With PBEsol, we obtain for FeB-type YPt (space group Pnma) a theoretical density of 11.00 g/cm3, an energy above the lowest-energy combination of other phases of -91 meV per atom and a density of states at the Fermi energy of 0.57 per eV per atom.

With r2SCAN, we obtain for TiSi2P2SeS (space group Pnma) a volume of 21.9 A^3/atom.

With r2SCAN, we obtain for Ti2AuC (space group P63/mmc) a theoretical density of 9.14 g/cm3, an energy above the lowest-energy combination of other phases of 34 meV per atom, an energy of cohesion of 5.83 eV atom⁻¹ and a density of states at the Fermi energy of 0.83 per eV per atom.

With r2SCAN, we obtain for RbAgZrS3 (space group Cmcm) a volume of 24.2 A^3/atom.